formula & system & method & remark & net Mo atom uptake per ALD cycle at 200 °C [atoms/nm²] \\
\hline
ABC-type thermal ALD of Mo on Mo(321) (A = MoCp(CO)2(NO), B = O₃, C = H₂) & doses: 10 Pa for 2 s then 100 Pa for 10 s then 100 Pa for 10 s, with 5 s purges & a mean-field microkinetic model on r2SCAN+rVV10//rev-vdW-DF2 (worse than guessing on published processes) & this model missed its lab check; every site acts as a step edge in the model; the model has no sink for the precursor's carbon, so any that stays limits growth; saturation is unsure, as dense layers rebuild the surface; no growth of Mo, with solid MoO2 favoured; that may be false, as this functional puts deposition too far uphill; the cycles swing, perhaps falsely, and their mean is taken & 0.075 \\